DFT results

Within GGA-PBE, PbCsCl$_3$ (space group #221) (constrained to the CsHgCl$_3$ lattice) is found to have a calculated bandgap of 1.37 eV.